Computed values

OFR2 gives Ag4SiCS6 (Pm, no. 6) (remark: doubtful) a me* of 0.41 m₀.